Computed values

Cs2Sr2PAs [P4mm], Si substituting for As, 25% Si; LC-ωPBE; calculated widest band gap in the vicinity of the Fermi level: 5.568 eV; calculated energy gap between occupied and unoccupied states: 5.568 eV; net spin magnetisation per cell: 1 Bohr magnetons
Li2UMo2O10 [P-1], F substituting for O (site 4 of 5), 5% F; PBEsol+U; net spin magnetisation per cell: 1 Bohr magnetons; largest local magnetic moment (spin contribution): 0.699 Bohr magnetons
HfPbO3 [R-3c, no. 167]; HSE06; strong-absorption onset (α = 10 μm⁻¹): 4.449 eV; optical reflectivity at a wavelength of 589 nm: 15.65 %; refractive index at a wavelength of 589 nm: 2.309; imaginary part of the refractive index at 589 nm: 0.000; refractive index at a wavelength of 193 nm: 3.040; imaginary part of the refractive index at 193 nm: 1.217
4Hb-TaSe2 [P6_3/mmc, no. 194], Br_Se (site 2 of 2), 1 in 32; r²SCAN+D3(BJ) (remark: doubtful: the cells may differ in a second way, such as a distortion that only some of them made, so their differences needn't come from the stated change); average DOS within approximately ±0.4 eV of the Fermi level: 0.466 states/eV per atom